Q: What does DFT-PBEsol give for P substituting for Al at the Σ3 (112)[1-10] symmetric tilt grain boundary in L12 Al3Sc (GB solute coverage = 0.61 atoms nm⁻²) (remark: not checked against measurements)?
A: The segregation energy from the same sort of site in bulk Al3Sc (negative if bound) (most stable site) is -1.10 eV.